Calculated properties

formula, space group, case, functional, remark, result
amorphous In-Ga-Zn oxide (In:Ga:Zn = 1:1:4), -, "Zn atom (bonded to 4 O; 3.84 Å from the defect) at an O vacancy (charge 0; the missing O was bonded to 1 In, 1 Ga and 2 Zn; nearest metals Ga at 1.6 Å, Zn at 1.7 Å, In at 2.1 Å, Zn at 2.6 Å and Ga at 3.3 Å)", r²SCAN, such values missed their lab check; a learned potential made the glass, ⁶⁷Zn quadrupole coupling constant (C_Q) -25.4 MHz; asymmetry parameter η of the electric field gradient tensor 0.61
bare monoclinic HfO2(-111), -, "surface O atom (bonded to 2 Hf, and to Mo of the adsorbate; 0.1 Å above the adsorbate-free surface's top heavy atom) beside intact adsorbed MoOCl4, coverage 0.76 per nm²", r2SCAN ΔSCF on r2SCAN+rVV10 geometries, "its lab check passed, but had no case like this", "O 1s core ionization energy (relative to the vacuum level of the surface with no adsorbate, calibrated using one experimental peak) 536.24 eV; O 1s relative binding energy (substrate line set to zero) 0.75 eV; initial-state O 1s chemical shift referenced to the substrate signal 1.07 eV; screening component of the substrate-referenced oxygen 1s binding-energy shift -0.32 eV"
gas-phase dissociation Nb(SiMe3)Cl4 → NbCl4 + SiMe3, -, -, r2SCAN-D4//ωB97X-D3(BJ), not checked against measurements, bond dissociation energy (BDE) at 0 K 1.54 eV
the gas-phase ligand exchange MoH(O)2Cl + SiH4 → MoH2(O)2 + SiH3Cl, -, -, transition-state theory with Eckart tunneling on ωB97M-V//ωB97X-D3(BJ), not checked against measurements, log10 of the fraction of collisions leading to reaction at 100 °C (high-pressure limit) -16.2; log10 of the fraction of collisions leading to reaction at 200 °C (high-pressure limit) -13.6; log10 of the fraction of collisions leading to reaction at 300 °C (high-pressure limit) -12.0; log10 of the fraction of collisions leading to reaction at 400 °C (high-pressure limit) -10.8
"shorted PbZr0.5Ti0.5O3-based FeCAP (P4mm phase, (001) orientation) with Cr(001) electrodes", -, "17 cation planes thick, ending in (Zr,Ti)O2, ordered alloy, bcc Cr strained to fit the film, abrupt single-domain model, planes counted from the interface that the polarization points away from", r2SCAN+rVV10, not checked against measurements, layer-resolved density of states at EF for cation layer 13 0.0042 per eV per cation; layer-resolved density of states at EF for cation layer 14 0.0049 per eV per cation; layer-resolved density of states at EF for cation layer 15 0.062 per eV per cation; layer-resolved density of states at EF for cation layer 16 0.086 per eV per cation; layer-resolved density of states at EF for cation layer 17 0.33 per eV per cation
amorphous SiO2 surface bearing 4.1 OH groups per nm², -, "reaction O-H* + O-Co(iPr-amd)* → (O)2Co* + HiPr-amd (later ligand exchange; following O-H* + Co(iPr-amd)2 → O-Co(iPr-amd)* + HiPr-amd; the grafted Co is bonded to one O of the surface; iPr-amd = N,N'-diisopropylacetamidinato), 1.45 nm² cell", r2SCAN+rVV10, one patch of a glass that a learned potential made; the reference surface isn't in its lowest form, net Bader charge of the reacting O atom at the saddle point -1.50 e; net Bader charge of the reacting H atom at the saddle point 0.63 e; net Bader charge of the reacting Co atom at the saddle point 1.25 e
amorphous Ga-Zn oxide (Ga:Zn = 1:5), -, "O atom (bonded to 4 Zn; 3.27 Å from the defect) at an O vacancy (charge +2; the missing O was bonded to 2 Ga and 1 Zn; nearest metals Ga at 1.9 Å, Zn at 2.2 Å, Zn at 3.3 Å, Zn at 3.5 Å and Zn at 3.5 Å)", r²SCAN, such values missed their lab check; a learned potential made the glass; includes a lasting rearrangement of the glass, oxygen-17 quadrupolar coupling C_Q 3.24 MHz; asymmetry parameter η of the electric field gradient tensor 0.50
C, Fd-3m, "Se on C's site, charge -1, spin 1/2, about Cs symmetry, nucleus: Se with 4 C at 1.84 to 1.87 Å, part of the defect and with the most spin", r2SCAN on HSE06 geometries, this charge is never the stable one; probably depends on the cell's size; the isotropic part lacks core polarization; in a test radical the isotropic part was over 25% off the all-electron value, isotropic part of the ⁷⁷Se hyperfine interaction 52.4 MHz; uniaxial hyperfine parameter (A∥ − A_iso)/2 of selenium-77 121 MHz
intact Ge-O bond near the GeO2/Ge interface on the (001) face, -, "1.4 Å into the amorphous GeO2 from interface 1, total charge 0, reaction: Ge-O + H2 → Ge-H + H-O", r2SCAN+rVV10 + transition-state theory with a kT/h prefactor, one path at one site in one model; may include a change elsewhere in the stack; not checked against measurements, "lg(kf/s⁻¹), ZPE-corrected, at 125 °C -6.5; lg(kf/s⁻¹), ZPE-corrected, at 400 °C 1.7; log10 of the ZPE-corrected reverse rate constant in s⁻¹ at 125 °C -6.3; log10 of the ZPE-corrected reverse rate constant in s⁻¹ at 400 °C 1.8"
decomposition of surface-bound SiF4 to surface-bound SiF3 and F on Si-terminated PtSi(011) (b < a < c) bearing an Si precoverage of 10.1 per nm², -, 1.58 nm² cell, optB88-vdW//rev-vdW-DF2, the same calculation in rev-vdW-DF2 missed its lab check on clean surfaces' barriers, "transition-state energy relative to the adsorbed reactant 0.81 eV; activation energy of the reverse reaction from the separately adsorbed products 1.52 eV; Ea,app (from the gas-phase reactant) 0.48 eV"
bilayer of MoSSe (S-Mo-Se from the bottom) on MoSSe (Se-Mo-S from the bottom) with its upper layer shifted 1/6 of the cell's long diagonal from AbA AbA stacking, -, "at -4% biaxial strain, sites lettered from the bottom, anions in capitals, AbA BcB is at 1/3", r2SCAN+rVV10, not checked against measurements, "energy measured from that of the AbA BcB registry 40.55 meV per unit cell; perpendicular distance between facing atomic planes of neighbouring layers 3.456 Å; Δφ (electrostatic potential in vacuum, above minus below) -9.2 mV"
otherwise H-covered InN(0001), -, "reaction SiH2Cl2(g) + NH2* → NH(SiH2Cl)* + HCl(g) (exchange with a surface group; the two bonds swap partners) at a surface In atom, H on three top atoms in four, a neighbouring In bears H, 1.30 nm² cell", HSE06-D3(BJ)//r2SCAN+rVV10, not checked against measurements; a higher saddle may lie on the way; the saddle may be that of another motion; the surface rearranged as it relaxed, "activation barrier from an intermediate 2.05 eV; ΔETS with reactants at infinite separation as reference -0.29 eV; reverse barrier from an intermediate 2.05 eV; Ea,overall incl. desorption (largest energy increase from any state to a later one) 2.19 eV"
Co substituting for Al at the Σ5 (210)[001] symmetric tilt grain boundary in CsCl-type NiAl, -, 5.45 solute atoms per nm², LDA, -, Co impurity moment 1.21 Bohr magnetons
Ga3AlP4, P-43m, "Ru on Ga's site, an ordered alloy", r²SCAN, -, "nearest-neighbour Ru–P distance, charge state +1 2.28 Å; distance of the Ru atom from the lattice site, charge +1 0.01 Å; nearest-neighbour Ru–P distance, charge state 0 2.29 Å; distance of the Ru atom from the lattice site, charge 0 0.10 Å; nearest-neighbour Ru–P distance, charge state -2 2.32 Å; distance of the Ru atom from the lattice site, charge -2 0.01 Å"
surface reaction Al(CH3)3(ads) → Al(CH3)2(ads) + CH3(ads) on Mo(321) at an initial CH3 coverage of 7.2 nm⁻², -, 1.11 nm² cell, r2SCAN+rVV10//rev-vdW-DF2, "the same calculation in rev-vdW-DF2 missed its lab check on clean surfaces' barriers; the saddle has no imaginary mode on a rigid slab; the layer rearranges into a higher form than its reference, and a lower one may exist; the search may have missed a lower arrangement of the layer", "Ea,app (from the gas-phase reactant) 0.01 eV"
platinum at the coincidence-lattice interface of rhodium (111) with the aluminum-terminated (0001) face of α-phase Al2O3, -, "one solute atom per 0.75 nm², matched at 3:1 surface cells, rotated by 30°, Al2O3 strained by -2.2% and -2.2%", r²SCAN, "not checked against measurements; an idealized interface, with no sites tried inside the Al2O3; the cell's two interfaces act on each other across the thin layer; the host has moments that may be an artifact", "solute free-surface segregation energy, Rh fracture surface vs bulk Rh substitutional site (negative if favourable) -0.36 eV"